Computed values

[HSE06 hybrid DFT] Ba2SnS4 (space group P21/c), (10-1) surface, ending in 2 S over S, from the bulk band edges: electron affinity χ = 3.44 eV
[r2SCAN meta-GGA] Li3S3Sb (100) surface (space group Pna2_1, #33), S-terminated, with Li beneath, from the bulk band edges: electron affinity χ = 3.08 eV
[r2SCAN meta-GGA] BaBi2O6 (space group Fddd), (111) surface, ending in O over O, Ba and O, from the bulk band edges: electron affinity χ = 5.32 eV
[r²SCAN+rVV10] Cd2HgS3 (100) surface (space group Cmc2_1, #36), CdS-terminated, with CdS beneath, from the bulk band edges: electron affinity χ = 5.17 eV
[HSE06 hybrid DFT] lammerite (Cu3(AsO4)2) (space group P21/c), (100) surface, ending in Cu over half a plane of O and O, from the bulk band edges: electron affinity χ = 3.69 eV
[r²SCAN+rVV10] Sm(NH2SO3)3·2H2O (010) surface (space group P-1, #2), terminated by 3 H, with NH2O beneath, from the bulk band edges (remark: 4f levels left out): electron affinity χ = 1.02 eV
[r²SCAN+rVV10] AlBa2BiS5 (010) surface (space group Pnma, #62), Ba-terminated, with S beneath, from the bulk band edges: electron affinity χ = 1.35 eV
[r2SCAN meta-GGA] CaTa2O6 (space group Pnma), (201) surface, ending in 2 O over 2 O and Ca, from the bulk band edges: electron affinity χ = 2.72 eV
[HSE06 hybrid DFT] ordered Mg0.5Hg0.25Zn0.25Se (001) surface (space group I-42m, #121), terminated by half a plane of HgZn, with 2 Se beneath, from the bulk band edges: electron affinity χ = 4.41 eV
[HSE06 hybrid DFT] BeS2Zn (010) surface (space group Pna2_1, #33), S-terminated, with ZnBe beneath, from the bulk band edges: electron affinity χ = 2.19 eV
[HSE06 hybrid DFT] C20H32CdN4O6S2 (101) surface (space group P-1, #2), terminated by O (out of OH2S), with H, H (out of CH3), CH2 (out of CH3), H2S (out of OH2S) and N beneath, from the bulk band edges: electron affinity χ = 2.85 eV
[r²SCAN+U] CrF6Mg (01-12) surface (space group R-3, #148), F-terminated, with 2 F beneath, from the bulk band edges: electron affinity χ = 8.01 eV